PBEsol on r2SCAN geometries gives the model's 20 O atoms bonded to one Si and one Ta in the amorphous SiO2 in a stack of amorphous SiO2 layer between (001)-oriented TaN electrodes with an additional 4.0 oxygen atoms per square nanometre (remark: atoms' shifts narrowly missed their lab check; one small model of the interface; the shift's zero is unsure by a few tenths of an eV) a mean initial-state O 1s binding-energy shift (relative to the mean line 3 to 5.5 Å from the metal in the amorphous SiO2) of -0.04 eV, a lowest initial-state O 1s binding-energy shift (relative to the mean line 3 to 5.5 Å from the metal in the amorphous SiO2) of -0.35 eV and a highest initial-state O 1s binding-energy shift (relative to the mean line 3 to 5.5 Å from the metal in the amorphous SiO2) of 0.42 eV.

LDA gives a 4-layer stack of MoS2 in AbA CaC BcB CbC stacking (sites lettered from the bottom, anions in capitals) (remark: not checked against measurements) a spacing between the facing atomic planes of layers 1 and 2 (from the bottom) of 2.892 Å, a spacing between the facing atomic planes of layers 2 and 3 (from the bottom) of 2.896 Å and a spacing between the facing atomic planes of layers 3 and 4 (from the bottom) of 2.927 Å.

LDA gives layered hexagonal (held flat) AlN with Sc on 8.33% of the cation sites (clamped to the wurtzite phase's (0001) plane at -3% biaxial strain, one quasi-random Al44Sc4N48 cell) (remark: not checked against measurements) an energy relative to the wurtzite film of 616.5 meV per formula unit.

LAK on r2SCAN geometries gives a Zn atom (bonded to 5 O; 3.48 Å from the defect) at an O vacancy (charge +2; the missing O was bonded to 2 In and 2 Zn; nearest metals Zn at 1.7 Å, In at 2.6 Å, Ga at 3.0 Å, Zn at 3.1 Å and Zn at 3.2 Å) in amorphous multicomponent oxide with In, Ga and Zn cations in a mole ratio of 1:1:2 (remark: such values missed their lab check; a learned potential made the glass; includes a lasting rearrangement of the glass) a quadrupole coupling C_Q of ⁶⁷Zn of 36.4 MHz.